{"compound": "ordered BaTe0.5Se0.375S0.125", "space_group": "R-3m", "method": "r2SCAN+rVV10", "in-plane (ab) electron effective mass [m_0]": 0.41, "electron effective mass along the c axis [m_0]": 0.43}
{"compound": "Ra3Cr2H12 (radium chromium hydride)", "space_group": "P-3m1", "method": "r2SCAN", "in-plane (ab) electron effective mass [m_0]": 1.4, "electron effective mass along the c axis [m_0]": 2.1}
{"compound": "monoclinic dilithium carbonate", "method": "r2SCAN", "electron effective mass along the b axis [m_0]": 1.2, "electron effective mass at 7° from the normal to the ab plane [m_0]": 1.6, "effective mass of electrons at an angle of 7° to the crystallographic a axis [m_0]": 6.8}
{"compound": "palladous sulfate (PdSO4)", "space_group": "C2/c", "method": "r2SCAN", "electron effective mass at 5° from the normal to the ab plane [m_0]": 3.0, "electron effective mass along the b axis [m_0]": 3.8, "effective mass of electrons at an angle of 5° to the crystallographic a axis [m_0]": 5.6}
{"compound": "MgRuF6 (magnesium ruthenium fluoride)", "space_group": "P-31c", "method": "r2SCAN", "in-plane (ab) electron effective mass [m_0]": 12}
{"compound": "TlCd3(CO3)4", "space_group": "R32", "method": "r2SCAN", "in-plane (ab) electron effective mass [m_0]": 6.0, "electron effective mass along the c axis [m_0]": 14}
{"compound": "RbTbSeS", "space_group": "R3m", "method": "r2SCAN+rVV10", "in-plane (ab) electron effective mass [m_0]": 0.47, "electron effective mass along the c axis [m_0]": 0.68}
{"compound": "CsKWS4", "space_group": "P21/m", "method": "r2SCAN+rVV10", "electron effective mass along the b axis [m_0]": 0.97, "electron effective mass at 4° from the normal to the ab plane [m_0]": 2.8, "effective mass of electrons at an angle of 4° to the crystallographic a axis [m_0]": 10}
{"compound": "Li5CrO4 (lithium chromium oxide)", "space_group": "P2/m", "method": "r2SCAN+U", "electron effective mass along the b axis [m_0]": 2.6}
{"compound": "Li2Ca3MgSi2N6", "space_group": "C2/m", "method": "r2SCAN", "electron effective mass along the b axis [m_0]": 0.36, "electron effective mass at 8° from the normal to the bc plane [m_0]": 3.5, "me* at 8° from c [m_0]": 16}
{"compound": "Sr2Al2O5 (strontium aluminum oxide)", "space_group": "Ima2", "method": "r2SCAN", "effective mass of electrons along the crystallographic a axis [m_0]": 0.49, "electron effective mass along the b axis [m_0]": 0.51, "electron effective mass along the c axis [m_0]": 0.54}
{"compound": "C9H7NS2", "space_group": "P21/c", "method": "r2SCAN+rVV10", "electron effective mass me* at 16° to [10−1] [m_0]": 3.9, "electron effective mass along the b axis [m_0]": 5.4, "electron effective mass me* at 31° to [101] [m_0]": 23}
{"compound": "Mg2GeTe4", "space_group": "Pnma", "method": "r2SCAN+rVV10", "electron effective mass along the c axis [m_0]": 0.33, "electron effective mass along the b axis [m_0]": 0.34, "effective mass of electrons along the crystallographic a axis [m_0]": 0.44}
{"compound": "Cs2Rb3AgCl6 (cesium rubidium silver chloride)", "space_group": "C2/m", "method": "r2SCAN+rVV10", "electron effective mass me* at 6° to [10−1] [m_0]": 0.42, "electron effective mass me* at 4° to [101] [m_0]": 0.51, "electron effective mass along the b axis [m_0]": 0.53}
{"compound": "K3Li2RhF9 (potassium lithium rhodium fluoride)", "space_group": "P-3m1", "method": "r2SCAN", "in-plane (ab) electron effective mass [m_0]": 16}
{"compound": "Ca2PbCuF8 (calcium lead copper fluoride)", "space_group": "P-1", "method": "r2SCAN", "electron effective mass me* at 8° to [1−10] [m_0]": 9.8, "electron effective mass at 6° from the normal to the ab plane [m_0]": 16}